Calculated properties

| Crystal | Symmetry | System | Theory | Remark | Result | expt. |
|---|---|---|---|---|---|---|
| tetragonal intermetallic Mg4MnPd5 | No. 123 | - | DFT (PBEsol) | not the ground state | bulk modulus B_0 113 GPa | - |
| RhSbSe4 | - | 2D sheet | DFT (r2SCAN) | - | electron affinity 4.95 eV | - |
| monoclinic Sc3Ag3Te2Se4 | No. 12 | - | DFT (r2SCAN) | - | transverse sound velocity v_t of the polycrystalline aggregate 1.865 km s⁻¹; elastic Debye temperature θ_D 218.1 K | - |
| orthorhombic lanthanum zinc aluminum silicide La2Zn4Al3Si | No. 21 | Au_Zn defect (site 2 of 3), 1 out of 12 | TM | doubtful: it includes the strain energy of another functional's geometry | ΔE_sub -0.73 eV | - |
| orthorhombic lanthanum palladium gold phosphide La2Pd3AuP4 | No. 21 | Se_P defect (site 2 of 3), 1 out of 12 | DFT (PBEsol) | - | ΔE_sub 0.53 eV | - |
| zinc aluminate spinel | No. 227 | Se_Al defect, 1 out of 16 | M05-2X | doubtful: the run may have ended in a false, metastable or unconverged electronic or spin state | calculated widest DOS gap near the Fermi level E_F 3.339 eV; calculated electronic gap between occupied and empty levels 0.000 eV | - |
| rhombohedral intermetallic Au2Cu3 | No. 166 | - | DFT (r2SCAN) | - | V/N 14.9 Å3/atom | - |
| cubic intermetallic Nb6FeRh | No. 200 | - | DFT (r2SCAN) | - | a 5.103 Å | - |
| Fe2Sb3 | R-3c | - | AM05 | - | N(E) within ~0.2 eV of E_F 0.782 states/eV per atom; spin polarisation of the electronic states near the Fermi level -23.80 %; highest spin magnetic moment among all atomic sites 0.457 μ_B | - |
| tetragonal manganese silver sulfide MnAg3S4 | No. 121 | - | PBEsol+DMFT | - | largest paramagnetic-state d-shell local moment at long times 2.222 μ_B; max. d-shell μ_inst 2.759 μ_B | - |
| Mg3CdIr4Rh4Al4 | P-43m | - | PET-OMat-S (machine-learned potential) | - | Hill-averaged shear modulus G_H 88.84 GPa; Hill-averaged Young's modulus 227.9 GPa; maximum phonon frequency at Γ (simulation cell) 362.8 cm⁻¹; mixing energy relative to MgIrRhAl and CdIrRhAl in the F-43m structure 0.114 meV atom⁻¹; Voigt-Reuss-Hill Poisson ratio ν_VRH 0.283; polycrystalline longitudinal sound velocity 5.274 km s⁻¹ | - |
| cubic intermetallic LiNbFeSn | No. 216 | Sn_Fe^0 defect, 32-atom host supercell | DFT (PBEsol) | doubtful: the moment doesn't fit the electron count, so bands are partly filled on this k-mesh | calculated widest DOS gap near the Fermi level E_F 0.301 eV; calculated electronic gap between occupied and empty levels 0.000 eV | - |
| cubic intermetallic V6RuCo | No. 200 | Ni_Co defect, 1 out of 4 | DFT (r2SCAN) | - | ΔE_sub -0.10 eV | - |
| triclinic VS2N3Br2 | No. 2 | - | HSE06+D3(BJ) | - | calculated widest DOS gap near the Fermi level E_F 1.582 eV; calculated electronic gap between occupied and empty levels 1.582 eV | - |
| orthorhombic LiNd2O3H (010) surface | No. 71 | 5.5 Å slab | DFT (PBEsol) | - | distance between the top and bottom atomic planes of the slab 4.261 Å; smallest interatomic separation 1.713 Å | - |
| tetragonal palladium monoselenide | No. 131 | - | PBEsol+DMFT | - | calculated band gap 0.00 eV | PdSe (P42/m): band gap 0.2 eV (thermal gap) |
| tetragonal intermetallic Sc4CoCu3 (110) surface | No. 123 | 11.2 Å slab | DFT (PBEsol) | - | net spin moment 0.00 μB/atom | - |
| monoclinic intermetallic Sr4Cu2Al3 (010) surface | No. 12 | 8.0 Å slab | DFT (r2SCAN) | - | N(E) within ~0.2 eV of E_F 0.614 states/eV per atom | - |
| orthorhombic titanium molybdenum tantalum silicide TiMo2TaSi4 | No. 25 | vanadium on the Mo site (next to 2 Mo, 6 Si and 4 Ta), 1 out of 8 | DFT (r2SCAN) | - | ΔE_sub -0.31 eV | - |
| orthorhombic Al6As5Sb | No. 25 | Sb_i^0 defect, 48-site supercell, all Δμ = 0 relative to the elemental phases | hybrid DFT (HSE06) | doubtful: it includes the strain energy of another functional's geometry | formation energy E_f 4.26 eV | - |
| tetragonal ordered YIn0.75Ga0.25Al2 | No. 139 | - | MACE-MPA-0 (machine-learned potential) | - | V/N 20.8 Å3/atom | - |
| Pt2Ag | P21/m | (001) surface, 8.3 Å film | r²SCAN+SOC | - | E_vac − E_F 4.61 eV | - |
| LuVO3 perovskite | - | - | WC | - | net spin moment 0.40 μB/atom | - |
| triclinic Hg2OCl | No. 2 | Cd_Hg defect (2-fold site), 1 out of 16 | hybrid DFT (HSE06) | doubtful: it includes the strain energy of another functional's geometry | ΔE_sub -1.08 eV | - |
| PdTe2O5 | C2/c | - | DFT (r2SCAN) | - | a 12.52 Å; cell parameter along the b axis 5.482 Å; unit cell dimension c 7.559 Å | - |
| RbCdCrCl6 | P312 | Mn substituting for Cr, 1 in 6 | DFT (r2SCAN) | - | total spin magnetic moment of the cell 19 μ_B; highest spin magnetic moment among all atomic sites 3.770 μ_B | - |
| MoPt2Si2Ge | Pmc21 | (110) surface, 9.8 Å film | hybrid DFT (HSE06) | - | N(E) within ~0.2 eV of E_F 0.272 states/eV per atom | - |
| triclinic potassium biselenite (110) surface | No. 2 | 10.0 Å slab | DFT (LDA) | - | ionization potential 6.82 eV | - |
| intermetallic Co3Ga | - | (100)-oriented film, thickness ≈ 7 Å | DFT (PBEsol) | - | E_vac − E_F 4.80 eV | - |
| Y2ZnIn | P4/mmm | - | PET-MAD-S 1.6 (machine-learned potential) | - | elastic constant C44 41.06 GPa; Voigt-Reuss-Hill Poisson ratio ν_VRH 0.288; polycrystalline longitudinal sound velocity 3.977 km s⁻¹; transverse sound velocity v_t of the polycrystalline aggregate 2.171 km s⁻¹; elastic Debye temperature θ_D 247.9 K | - |
| La2Au4Ga3Al | C222 | Pd substituting for Au (site 2 of 3), 1 in 12 | TM | - | N(E) within ~0.4 eV of E_F 0.515 states/eV per atom | - |
| monoclinic Sr6TeS4Se | No. 12 | - | MACE-MPA-0 (machine-learned potential) | - | transverse sound velocity v_t of the polycrystalline aggregate 2.657 km s⁻¹; elastic Debye temperature θ_D 281.6 K | - |